4H-carborundum, pair made of a C vacancy and a N substitutional on C (VC–NC), hexagonal and quasi-cubic C sites, net spin 0 μB at charge +1 and 1 μB at charge 0, metastable configuration at charge 0
functional: r²SCAN
remark: the carrier changes its orbital on the way; from an extrapolated curve; such barriers missed their lab check, and real ones can be far lower
classical barrier to electron trapping by the defect in charge state +1, from configuration-coordinate curves: 0.04 eV